Computed values

## CoMnFe4O8 (space group C2/m)
r2SCAN+U results
crystallographic density Dx: 5.13 g/cm³
energy relative to competing phases: 15 meV/atom
expt.: Mn0.5Co0.5Fe2O4 (alloy, spinel, Fd-3m): density 5.18 g/cm³ (powder, X-ray density, ball milled from metal oxides, minor impurity phase, X-ray diffraction)

## ScRhTe (space group Pnma)
PBE results
crystallographic density Dx: 7.71 g/cm³
atomisation energy per atom: 4.93 eV atom⁻¹
DOS at EF: 0.24 per eV per atom

## PbEu2SnTe4 (space group P4/mmm)
r²SCAN results
crystallographic density Dx: 6.81 g/cm³
energy relative to competing phases: 11 meV/atom
atomisation energy per atom: 3.61 eV atom⁻¹

## Mn3Rh4Te (space group R-3m)
r²SCAN results
crystallographic density Dx: 9.79 g/cm³
energy relative to competing phases: 2 meV/atom
atomisation energy per atom: 4.63 eV atom⁻¹
DOS at EF: 0.27 per eV per atom

## YAsS (space group P4/nmm)
r²SCAN results
crystallographic density Dx: 5.25 g/cm³
energy relative to competing phases: 18 meV/atom
atomisation energy per atom: 5.10 eV atom⁻¹
DOS at EF: 0.07 per eV per atom

## Cs3K5O4 (space group Cm), no spin
r²SCAN results
crystallographic density Dx: 3.47 g/cm³
atomisation energy per atom: 2.60 eV atom⁻¹

## RbK2CrO4 (space group I-42m)
r2SCAN+U results
crystallographic density Dx: 3.08 g/cm³

## ScMnRh2 (space group Fm-3m)
PBE results
crystallographic density Dx: 8.25 g/cm³
energy relative to competing phases: 37 meV/atom
atomisation energy per atom: 5.46 eV atom⁻¹
DOS at EF: 0.57 per eV per atom

## PtPoO4 (space group C2/c)
r2SCAN+rVV10 results
crystallographic density Dx: 10.95 g/cm³
energy relative to competing phases: 5 meV/atom
atomisation energy per atom: 4.24 eV atom⁻¹

## RbFe2Cl2F5 (space group Cmcm)
r2SCAN+rVV10 results
crystallographic density Dx: 3.38 g/cm³
atomisation energy per atom: 4.11 eV atom⁻¹

## RbK3Pd2C4 (space group Pm)
r2SCAN+rVV10 results
crystallographic density Dx: 3.19 g/cm³
energy relative to competing phases: 14 meV/atom
atomisation energy per atom: 4.35 eV atom⁻¹

## CsRbLi2Si4 (space group Imma)
r²SCAN results
crystallographic density Dx: 2.41 g/cm³
atomisation energy per atom: 3.06 eV atom⁻¹